Calculated properties

formula	case	theory	remark	result
Si(100)-(2×1), with one H on each dimer atom, after adding 5.1 HCl per nm²	one impact of a neutral 25 eV Ar atom, perpendicular incidence, target point 0.1 Å from the highest Si, line 1.65 Å from Cl lying 1.1 Å above the top and 0.10 Å from Si lying at the top, substrate at 0 K, depth zero at the host's highest atom and negative above it	r²SCAN molecular dynamics	one trajectory, not a mean	depth of the projectile (at 1.2 fs) -4.34 Å; depth of the projectile (at 7.1 fs) -3.69 Å; depth of the projectile (at 13 fs) -3.05 Å; depth of the projectile (at 19 fs) -2.42 Å; depth of the projectile (at 26.9 fs) -1.74 Å; depth of the projectile (at 31.5 fs) -1.48 Å
hydroxylated monoclinic HfO2(001), with 7.6 bridging OH per nm², after adding 7.6 HF per nm²	one impact of a neutral 25 eV Ar atom, incident along the normal, aimed at a point 0.1 Å from the highest Hf atom, on a line that passes 0.70 Å from F at the top and 1.99 Å from H at the top, slab at 0 K, depths below the host's highest atom, negative above it	r²SCAN molecular dynamics	one trajectory, not a mean	depth of the projectile (at 1.2 fs) -3.19 Å; depth of the projectile (at 7.1 fs) -2.54 Å; depth of the projectile (at 13 fs) -1.90 Å; depth of the projectile (at 20.4 fs) -1.19 Å; depth of the projectile (at 29.8 fs) -0.62 Å; depth of the projectile (at 49.4 fs) -0.11 Å